With HSE06 on r²SCAN geometries, we obtain for interstitial hydrogen at the basal 90° Shockley partial with an silicon core in SiC [P6$_3$mc, #186] (4H polytype, Burgers vector 1/3⟨1-100⟩, line along ⟨11-20⟩, glide plane (0001), core structure: glide set, with the double-period reconstruction, one defect per 12.3 Å of line) (remark: the same calculation in r2SCAN missed its lab check in Si) a binding energy to the dislocation in charge state +1 (positive = attractive) of 1.39 eV and a binding energy to the dislocation in charge state -1 (positive = attractive) of 0.75 eV.
Calculations on Te on Si's site at the Frank partial of interstitial type in Si [Fd-3m] (Burgers vector 1/3⟨111⟩, line along ⟨110⟩, fault plane (111), core structure: 5/7 ring, with every atom fourfold, one defect per 15.4 Å of line) with r2SCAN meta-GGA (remark: this method missed its lab check) yield a defect–dislocation binding energy at midgap E$_F$, q = +1 at the core and q = +2 in the bulk, positive for attraction of 1.07 eV, a binding energy to the dislocation in charge state +2 (positive = attractive) of 0.71 eV, a binding energy to the dislocation in charge state +1 (positive = attractive) of 1.11 eV and a binding energy to the dislocation in charge state 0 (positive = attractive) of 1.42 eV.
Calculations on magnesium on the gallium sublattice at a threading screw dislocation with b = [0001] in GaN [P6$_3$mc, #186] (b = [0001], line direction [0001], lowest-energy core found, one defect every 10.4 Å along the line) with r2SCAN meta-GGA (remark: this method missed its lab check in Si) yield a defect–dislocation binding energy at midgap E$_F$, q = 0 at the core and q = -1 in the bulk, positive for attraction of 0.80 eV, a binding energy to the dislocation in charge state 0 (positive = attractive) of 1.91 eV and a binding energy to the dislocation in charge state -1 (positive = attractive) of 0.70 eV.
Calculations on interstitial Zn at the core of the 90° Shockley partial dislocation with Ga core atoms in GaAs [F-43m, #216] (Burgers vector 1/6⟨112⟩, line along ⟨110⟩, glide plane (111), core structure: glide set, with the double-period reconstruction, one defect per 16.0 Å of line) with HSE06 on r²SCAN geometries (remark: the same calculation in r2SCAN missed its lab check in Si) yield a binding energy to the dislocation in charge state 0 (positive = attractive) of 1.38 eV.